First-principles data

the reaction COH* → OH* + C* on Al/Co-terminated CoAl(110)
functional: optB88-vdW//rev-vdW-DF2
remark: the same calculation in rev-vdW-DF2 missed its lab check
ETS − EIS, with the adsorbed reactant as initial state: 0.88 eV

aqueous scission of the silicon–nitrogen bond in Si(CH2SiH3)(OH)2-NHSiH3 (a molecular model for SiCN) by HF in the presence of H3O⁺, with 3 extra water molecules treated explicitly, 1 mol L⁻¹ preassembled etchant, via an associative pathway
functional: LC-ωPBE-D3(BJ)/SMD//B3LYP-D4
remark: this method missed its lab check; the change with temperature is unreliable; ωB97M-V's Si-N barriers are far below those from measured etch rates
log10 of the per-bond transition state theory rate in s⁻¹ at 80 °C with 1 M preformed etchant complex: 7.4

ZrSi2-type hafnium disilicide
functional: RPBE//rev-vdW-DF2
remark: not checked against measurements
free energy of formation at 200 °C from harmonic phonons: -0.519 eV per atom
free energy of formation at 300 °C from harmonic phonons: -0.518 eV per atom
free energy of formation at 400 °C from harmonic phonons: -0.516 eV per atom

monoclinic hafnium oxide, vacant oxygen site paired with a vacant oxygen site, charge +1, spin 1/2, on the O site with 4 Hf at a mean 2.20 Å and the O site with 3 Hf at a mean 2.08 Å, about C1 symmetry, nucleus: Hf with 7 O at 2.04 to 2.25 Å, 3.39 Å from the atom with the most spin
functional: r²SCAN on HSE06 geometries
remark: hardly checked against measurements for such a metal; the orbital term is left out, and may be large; the isotropic part lacks core polarization
isotropic component of the ¹⁷⁷Hf hyperfine tensor: 10.7 MHz
axial part (A∥ − A_iso)/2 of the ¹⁷⁷Hf hyperfine tensor: 0.29 MHz

CH2CO* dissociation to CH2C* + O* at the (111) surface of iridium
functional: harmonic transition-state theory on r²SCAN+rVV10//rev-vdW-DF2
remark: the same calculation in rev-vdW-DF2 missed its lab check on barriers
log10 of the forward rate constant in s⁻¹ at 200 °C: -2.0
log10 of the forward rate constant in s⁻¹ at 300 °C: 0.7
log10 of the forward rate constant in s⁻¹ at 400 °C: 2.5
log10 of the backward rate constant in site⁻¹ s⁻¹ at 300 °C and unit coverages: -1.9
log10 of the reactive uptake coefficient per gas-surface collision at T = 300 °C: 0.0

SiHCl3 adsorbed on Si(100)-(2×1), with one OH and one H on each dimer, and every OH on the same side of the row, coverage 0.85 per nm², reacted: split into SiOH2Cl2 (with OH from the surface, unbound) and Cl (on Si), 1 Si-Cl bond opened
functional: RPBE-D3//r²SCAN+rVV10
remark: not checked against measurements; other products may be lower
reactive adsorption energy from the gas (negative if exothermic): -0.82 eV

otherwise hydrogen-covered silicon (110) surface, reaction SiHCl3(g) → SiHCl2* + Cl* (dissociative adsorption) at two bonded surface atoms (bare Ge and bare Ge), surface cell area 1.25 nm²
functional: r²SCAN+rVV10
remark: not checked against measurements
pre-reaction adsorption energy, negative when bound: -0.37 eV
energy change on going from the separated reactants to the product: -1.63 eV

gas-phase reaction [InCl3]2 → 2 InCl3
functional: PBE0-D3(BJ)
ΔH_diss at 298 K: 121.0 kJ mol⁻¹
ΔrS(298 K, 1 bar): 167 J/(mol K)

amorphous In-Ga-Zn oxide (In:Ga:Zn = 1:2:1), Ga atom (bonded to 4 O; 3.81 Å from the defect) at interstitial H (charge -1; as H on metal; nearest metals In at 1.8 Å, In at 2.6 Å, In at 3.2 Å, In at 3.4 Å and Ga at 3.4 Å)
functional: DFT-r2SCAN
remark: not checked against measurements; a learned potential made the glass; usually not the lowest form at this charge; without the cell's charged background, about 0.2 eV higher per unit of positive charge; with the core hole its sign may differ
Ga 1s binding energy shift without final-state effects, relative to the Ga average in the defect-free film: 0.23 eV
initial-state Ga 1s core-level shift (CLS) from the same atom's binding energy in the pristine structure: -0.05 eV

aq. reaction forming SbF(OH)2 plus Sb(OH)3 from HF plus Sb(OH)2(OSb(OH)2), 1 M in pure H2O, no dissociation, no explicit solvent waters
functional: PBE0-D3(BJ)/SMD//B3LYP-D4
remark: checked against only a few measurements; the continuum hydrates HF too weakly
free energy of reaction ΔGr (T = 25 °C): -38.1 kJ mol⁻¹

clean (110) surface of molybdenum, Ge atom (in GeH; bonded to H, and to 4 Mo of the surface) of reacted GeH4 (split into GeH (on Mo) and 3 × H (on Mo)), at a coverage of 0.89/nm²
functional: RPBE ΔSCF on r²SCAN+rVV10 geometries
remark: not checked against measurements; a 3p hole stands in for the 3d one; other products may be lower
Ge 3d5/2 BE shift from Ge with 4 bonded H neighbors in GeH4 vapor (WF of the adsorbate-free surface added): -3.84 eV

gaseous BF3(thf), name: trifluoro(tetrahydrofuran)boron
functional: ωB97X-D3(BJ)
zero-point vibrational energy (ZPVE): 3.629 eV

bare Co(0001), Cl atom (in C3H7ClSi; bonded to Si, and to Co of the surface) of reacted Si(nPr)Cl3 (split into C3H7ClSi (on Co) and 2 × Cl (on Co)), coverage 1.19 per nm²
functional: r²SCAN on r²SCAN+rVV10 geometries
remark: other products may be lower
Q_Bader of Cl (ground state): -0.73 e
q_Bader(Cl) with the core hole (hole charge included): -0.09 e
core-hole-induced increase in the adsorbate's Bader electron count (overestimates CT): 0.75

gas-phase ion-pair dissociation e⁻ + CBr2I → CBr2⁺ + I⁻ + e⁻
functional: r²SCAN-D4//ωB97X-D3(BJ)
remark: not checked against measurements
thermochemical threshold Eth(0 K): 7.42 eV

epsilon-cobalt monosilicide, silicon-site arsenic
functional: DFT-r2SCAN
remark: a doubtful electronic state; not checked against measurements
Ω_rel: 3.1 Å3
slope of the defect formation energy versus biaxial strain in the (001) plane (tensile positive): -58 meV/%
strain derivative of the defect formation energy under uniaxial tension along [100]: -21 meV/%

the gas-phase dissociation SiCl3(NEtMe) → SiCl2(NEtMe) + Cl
functional: r²SCAN-D4//ωB97X-D3(BJ)
remark: not checked against measurements
bond dissociation energy at 0 K: 4.58 eV